Computed values

La2YThN4 in R-3m was studied in DFT-PBEsol, where its atomic volume equals 17 Å³/atom.